Calculated properties

optB88-vdW//rev-vdW-DF2 run on reaction H2* → 2 H* on Al/Ir-terminated IrAl(110) precovered with 3.9 Al per nm², simulation cell of 1.02 nm² in the surface plane (remark: not checked against measurements) finished: reaction energy (each species adsorbed separately) = -1.20 eV
rev-vdW-DF2 run on α-cristobalite SiO2(101) with 4.9 single silanols per nm², band of the Si-O stretch of OH bonded to Si (mixed with the bend of OH bonded to Si; motion of the slab's own bonds; 5 modes per cell) at the reacting site before the step O-H* + RuCp2 → O-Ru(C5H5)* + CpH, 1.6 nm² cell finished: mean length of the stretching bonds = 1.644 Å
r2SCAN+rVV10//rev-vdW-DF2 run on Co(CO)3(NO)* → Co(CO)3* + NO* step on Si-terminated CoSi2(111) already holding 2.7 N(CH3)2* per nm², simulation cell of 1.12 nm² in the surface plane (remark: the same calculation in rev-vdW-DF2 missed its lab check on clean surfaces' barriers; the clean surface's value is doubtful; DFT didn't follow the whole path) finished: energy of the transition state less that on the clean surface, both relative to the gas = -0.38 eV
r2SCAN+rVV10 run on one He atom on free-standing graphene with a four-atom hole (one C and its three neighbours) finished: zero-point correction to the energy relative to the free gas (at the transition state for passing through) = 0.074 eV
HSE06 on r2SCAN geometries run on indium gallium oxide (amorphous, 1 In per 2 Ga), O atom (bonded to 3 In and 1 Ga; 3.84 Å from the defect) at an O vacancy (charge +2; the missing O was bonded to 1 In and 2 Ga; nearest metals Ga at 1.8 Å, In at 2.1 Å, Ga at 2.6 Å, Ga at 3.2 Å and In at 3.3 Å) (remark: such values missed their lab check; a learned potential made the glass; includes a lasting rearrangement of the glass) finished: quadrupole coupling C_Q of ¹⁷O = 2.94 MHz
harmonic transition-state theory on RPBE//rev-vdW-DF2 run on reaction Zr(CH3)2Cp2* → Zr(CH2)(CH3)Cp2* + H* on Al-terminated D023-ZrAl3(110) (remark: the barrier may be too low, as DFT didn't follow the whole path) finished: log10 of the backward rate constant in s⁻¹ (300 °C, per site at unit coverages) = -0.1, log10 of the reaction probability per collision from the gas (300 °C) = -16.4
HSE06 on r2SCAN geometries run on indium zinc oxide (amorphous, 1 In per 2 Zn), O atom (bonded to 3 In at 2.07 to 2.19 Å), melt-quench model no. 6, without defects (remark: such values missed their lab check; a learned potential made the glass) finished: quadrupole coupling C_Q of ¹⁷O = 4.92 MHz
rev-vdW-DF2 run on CCO(ads) → C2(ads) + O(ads) on Al/Cu-terminated η2-CuAl(001) in the b < c < a axis setting (remark: this method missed its lab check; the surface itself rearranges) finished: activation barrier from the adsorbed reactant = 0.79 eV